Computed values

Within LAK on r²SCAN geometries, heavily doped Si (Fd-3m) with V substituting for 1.56% of the host atoms (7.7×10²⁰ cm⁻³) (periodic neutral impurities, r2SCAN lattice of the undoped host, spin-orbit coupling neglected) (remark: not checked against measurements) is found to have a mean energy of the minority-spin V d level in the valence band (above the valence band edge) of -0.52 eV, a bottom of the minority-spin V d level in the valence band (above the valence band edge) of -0.92 eV, a top of the minority-spin V d level in the valence band (above the valence band edge) of -0.260 eV, a filling of the minority-spin V d level in the valence band of 100 % and a share on V of the minority-spin V d level in the valence band of 30 %.